{"formula": "hexagonal K2SiF6", "sg": "P63mc", "xc": "DFT (r2SCAN)", "gap slope with pressure [meV/GPa]": 199, "theoretical gap slope with log volume [eV]": -6.03, "theoretical least direct gap slope with log volume [eV]": -6.03, "hydrostatic bulk modulus [GPa]": 30.3}
{"formula": "Fr2ThF6", "sg": "Immm, no. 71", "xc": "DFT (r2SCAN)", "electron mass (along a) [m_e]": 0.42, "electron mass (along c) [m_e]": 0.45, "electron mass (along b) [m_e]": 0.53}
{"formula": "FrAgGeF6", "sg": "P312, no. 149", "xc": "DFT (r2SCAN)", "energy above hull [meV/atom]": 23, "density [g/cm³]": 4.60, "formation energy with spin-orbit coupling [eV/atom]": -2.491}
{"formula": "CdMn2O4", "sg": "I41/amd", "xc": "r2SCAN+U", "electrons per atom (filled shells, Cd 4d)": 9.9, "band centre from the valence band top (filled shells, Cd 4d) [eV]": -7.34, "electrons per atom (filled shells, Mn 3d)": 4.9, "band centre from the valence band top (filled shells, Mn 3d) [eV]": -3.59, "electrons per atom (filled shells, O 2p)": 5.2, "band centre from the valence band top (filled shells, O 2p) [eV]": -3.41}
{"formula": "CaLa2InN", "sg": "P4/mmm, no. 123", "xc": "r2SCAN+rVV10", "mean interband ε2 from 800 to 2500 nm": 17}
{"formula": "Ca3PdSn5", "sg": "P-62m, no. 189", "xc": "DFT (r2SCAN)", "interband ε2 (3 eV)": 10, "interband ε2 (5 eV)": 5.9}
{"formula": "Ta3VGe2C2", "sg": "P3m1", "xc": "DFT (r2SCAN)", "electrons per atom (filled shells, Ta 5d)": 4.0, "band centre from the Fermi level (filled shells, Ta 5d) [eV]": -3.86, "electrons per atom (filled shells, V 3d)": 3.9, "band centre from the Fermi level (filled shells, V 3d) [eV]": -2.61, "electrons per atom (filled shells, Ge 4s)": 1.4, "band centre from the Fermi level (filled shells, Ge 4s) [eV]": -9.26}
{"formula": "Ag2MnInS4", "sg": "I-4, no. 82", "xc": "DFT (r2SCAN)", "states at the Fermi level [per eV per atom]": 0.44}
{"formula": "V3FeN", "sg": "Cmcm, no. 63", "xc": "DFT (r2SCAN)", "field gradient Vzz (Fe) [×10²¹ V/m²]": -3.41, "field gradient's asymmetry (Fe)": 0.30, "field gradient Vzz (N) [×10²¹ V/m²]": -0.61, "field gradient's asymmetry (N)": 0.14, "quadrupole coupling size (N) [MHz]": 0.303, "highest NQR line (N) [MHz]": 0.238}
{"formula": "LuCoGe", "sg": "Pnma, no. 62", "xc": "DFT (r2SCAN)", "quadrupole coupling size (Co) [MHz]": 60.2, "highest NQR line (Co) [MHz]": 12.2, "field gradient Vzz (Ge) [×10²¹ V/m²]": -4.14, "field gradient's asymmetry (Ge)": 0.69, "quadrupole coupling size (Ge) [MHz]": 19.6, "highest NQR line (Ge) [MHz]": 3.14}
{"formula": "CsLiIn2Br8", "sg": "R32, no. 155", "xc": "r2SCAN+rVV10", "formation energy [eV/atom]": -1.27}
{"formula": "YScMg2", "sg": "P4/mmm, no. 123", "xc": "DFT (r2SCAN)", "states at the Fermi level per eV per atom of its element (Y 4d)": 1.51, "states at the Fermi level per eV per atom of its element (Sc 3d)": 1.50}
{"formula": "NaAgAl2S4", "sg": "I-42m, no. 121", "xc": "DFT (r2SCAN)", "energy above hull [meV/atom]": 53, "cohesive energy [eV/atom]": 3.98, "density [g/cm³]": 2.97}
{"formula": "ThSiSe", "sg": "I4/mmm, no. 139", "xc": "DFT (r2SCAN)", "unscreened plasma energy of free electrons [eV]": 2.91, "least unscreened plasma energy over polarisations [eV]": 0.61, "lowest plasmon [eV]": 17.06, "sunlight absorbed by an opaque piece [%]": 55, "daylight through a 10 nm film [%]": 41, "width of hyperbolic range [eV]": 0.88}
{"formula": "TlPdH2Cl8", "sg": "P-1, no. 2", "xc": "r2SCAN+rVV10 shifted to the HSE06 gap", "refractive index at long wavelengths": 2.03, "electronic permittivity": 4.14, "refractive index at 589 nm": 2.28, "birefringence at long wavelengths": 0.203, "birefringence at 589 nm": 0.536, "onset of direct absorption at 1 per μm [eV]": 2.14}
{"formula": "Na4NiTeO6", "sg": "P-1, no. 2", "xc": "r2SCAN+U", "net magnetic moment [μB/atom]": 0.17}
{"formula": "Y3Au4Si2", "sg": "C2/m, no. 12", "xc": "DFT (r2SCAN)", "states at the Fermi level per eV per atom of its element (Y 4d)": 0.46, "states at the Fermi level per eV per atom of its element (Au 5d)": 0.044, "states at the Fermi level per eV per atom of its element (Si 3p)": 0.16}
{"formula": "Sr2SnTe3", "sg": "Immm, no. 71", "xc": "r2SCAN+rVV10", "elastic constant (C11) [GPa]": 67.5, "elastic constant (C12) [GPa]": 9.2, "elastic constant (C13) [GPa]": 39.0, "elastic constant (C22) [GPa]": 101, "elastic constant (C23) [GPa]": 9.5, "elastic constant (C33) [GPa]": 69.4}
{"formula": "Zr2Co3Ga", "sg": "P63/mmc", "xc": "DFT (r2SCAN)", "remark": "metallic, and in good metals electrons carry most of the heat", "bulk over shear modulus": 1.99, "longitudinal sound speed [km/s]": 5.46, "transverse sound speed [km/s]": 2.99, "mean sound speed [km/s]": 3.34, "Debye temperature [K]": 406, "minimum lattice thermal conductivity [W/(m K)]": 1.1}
{"formula": "Sc2Mg2Ir4B", "sg": "I4/mmm", "xc": "DFT (r2SCAN)", "states at the Fermi level [per eV per atom]": 0.24}
{"formula": "LaAu2GaSi", "sg": "P4/nmm, no. 129", "xc": "hybrid DFT (HSE06)", "theoretical band gap [eV]": 0.00}
{"formula": "V4AuGaN2", "sg": "P-6m2, no. 187", "xc": "DFT (r2SCAN)", "states at Fermi level with spin-orbit coupling [per eV per atom]": 0.51}
{"formula": "BiPaMoO6", "sg": "P-31c, no. 163", "xc": "DFT (r2SCAN)", "energy above hull [meV/atom]": 174, "cohesive energy [eV/atom]": 5.91, "density [g/cm³]": 7.98, "formation energy with spin-orbit coupling [eV/atom]": -2.383}
{"formula": "Cs4Ac3BiS8", "sg": "R-3m, no. 166", "xc": "r2SCAN shifted to the HSE06 gap + spin-orbit coupling", "refractive index at 589 nm (across c)": 2.45, "refractive index at 589 nm (along c)": 2.30}